compound & case & method & remark & sum of the two in-plane components of the infrared intensity per cell [km/mol] \\
\hline
OH-terminated α-cristobalite SiO2(101) with 4.9 single Si-OH groups per nm² & band of the Si-O stretch of OH bonded to Si (mixed with the motion of the slab's own bonds; one mode per cell) at the reacting site before the step O-HfBr3* + H2S → O-HfBr2(SH)* + HBr (earlier: HfBr4 binds at O-H and loses Br as HBr), simulation cell of 1.6 nm² & PBEsol & not checked against measurements; rough, from few k-points & 50 \\